Computed values

Formula  System  Method  Remark  Result
thermal ALD of Ni2Al3 on Al-terminated Ni2Al3(10-11) from Ni(EtCp)2, then AlCl3, then H2  doses: 10 Pa for 2 s then 100 Pa for 10 s then 100 Pa for 10 s, with 5 s purges  a mean-field microkinetic model on r²SCAN+rVV10//rev-vdW-DF2 (worse than guessing on published processes)  this model missed its lab check; the model has no sink for the precursor's carbon, so any that stays limits growth; no growth of Ni2Al3; that may be false, as this functional puts deposition too far uphill  net Al GPC at 100 °C 0.00 atoms/nm²; net Ni GPC at 100 °C 0.00 atoms/nm²
thermal ALD of CuAl2 on Al-terminated θ-CuAl2(001) from Cu(hfac)(cod), then Al(C2H5)3  doses: 10 Pa for 2 s then 100 Pa for 10 s, with 5 s purges, cod: 1,5-cyclooctadiene, hfac: hexafluoroacetylacetonate  a mean-field microkinetic model on RPBE//rev-vdW-DF2 (worse than guessing on published processes)  this model missed its lab check; the precursor already loosens a ligand as it lands; the model has no sink for the precursor's carbon, so any that stays limits growth; saturation is unsure, as dense layers rebuild the surface; no growth of CuAl2, with solid C favoured; that may be false, as this functional puts deposition too far uphill  net Al GPC at 100 °C 0.00 atoms/nm²; net Cu GPC at 100 °C 0.00 atoms/nm²; net Al GPC at 200 °C 0.00 atoms/nm²; net Cu GPC at 200 °C 0.00 atoms/nm²; net Al GPC at 300 °C 0.00 atoms/nm²; net Cu GPC at 300 °C 0.00 atoms/nm²
thermal ALD of NiAl on Al/Ni-terminated NiAl(110) from Ni(dmap)2, then AlH(CH3)2  doses: 10 Pa for 2 s then 100 Pa for 10 s, with 5 s purges, dmap: 1-dimethylamino-2-propoxide  a mean-field microkinetic model on optB88-vdW//rev-vdW-DF2 (worse than guessing on published processes)  this model missed its lab check; growth from the precursor alone may be false; the model has no sink for the precursor's carbon, so any that stays limits growth; saturation is unsure, as dense layers rebuild the surface; growth, with solid C favoured; the amount may depend on the film's assumed reach; the co-reactant alone keeps depositing its own metal; not yet steady  net Al GPC at 300 °C 24 atoms/nm²; net Ni GPC at 300 °C 19 atoms/nm²
thermal ALD of CuAl on Al/Cu-terminated η2-CuAl(001) (axes b < c < a) from [Cu(Me-amd)]2, then Al(C2H5)3  doses: 10 Pa for 2 s then 100 Pa for 10 s, with 5 s purges, Me-amd: N,N'-dimethylacetamidinate  a mean-field microkinetic model on RPBE//rev-vdW-DF2 (worse than guessing on published processes)  this model missed its lab check; growth from the precursor alone may be false; the precursor already loosens a ligand as it lands; the model has no sink for the precursor's carbon, so any that stays limits growth; unlimited, CVD-like growth from an endless supply of gas, off the film's composition, with solid C favoured; the co-reactant alone keeps depositing its own metal  net Al GPC at 400 °C 79 atoms/nm²; net Cu GPC at 400 °C 230 atoms/nm²
thermal ALD of ZrAl3 on Al-terminated D023-ZrAl3(110) from ZrCpCl3, then AlH3(N(CH3)3)  doses: 10 Pa for 2 s then 100 Pa for 10 s, with 5 s purges  a mean-field microkinetic model on RPBE//rev-vdW-DF2 (worse than guessing on published processes)  this model missed its lab check; the model has no sink for the precursor's carbon, so any that stays limits growth; the cycles deposit an excess of the co-reactant's metal; the co-reactant alone keeps depositing its own metal  net Al GPC at 100 °C 300 atoms/nm²; net Zr GPC at 100 °C 0.00 atoms/nm²; net Al GPC at 200 °C 50000 atoms/nm²; net Zr GPC at 200 °C 0.00 atoms/nm²; net Al GPC at 300 °C 1.2e+06 atoms/nm²; net Zr GPC at 300 °C 0.00 atoms/nm²